* Ga-I, +2% uniaxial deformation along [010]: LDA electronic density of states near the Fermi level (within about 0.2 eV) 0.202 states/eV per atom, Fermi velocity averaged over the Fermi surface 8.275 10⁵ m/s, strain energy 2.706 meV/atom, uniaxial stress (+ tensile, − compressive) 2.441 GPa